DFT results

| Compound | Case | Theory | Remark | Vertical ionization potential [eV] | Adiabatic IP [eV] | EA (adiabatic) [eV] | E(neutral) − E(anion) at the anion's equilibrium geometry [eV] |
|---|---|---|---|---|---|---|---|
| gaseous HfCl2(NH3) | name: amminedichlorohafnium | CCSD(T)//ωB97X-D3(BJ) | not checked against measurements | 6.37 | 5.80 | 0.72 | 0.88 |